Within BEEF-vdW, cubic InPdPtTi in No. 216 is found to have a formation energy of -0.60 eV per atom.

trigonal CrN3NbW in No. 156 was studied in PET-OMat-S (machine-learned potential) (remark: not the ground state), where its formation energy equals -0.61 eV per atom.

Ba2SrRuO6 in R-3 was studied in SCAN+rVV10 (remark: not the ground state; doubtful: it includes the strain energy of another functional's geometry), where its formation energy equals -2.47 eV per atom.

Within BEEF-vdW, tetragonal Pd3ScZn2 in No. 123 is found to have a formation energy of -0.67 eV per atom.